{"formula": "Ta4PtZn2", "sg": "Cmmm", "case": "(001) slab", "xc": "DFT (r2SCAN)", "γ_surf [J/m²]": 2.45}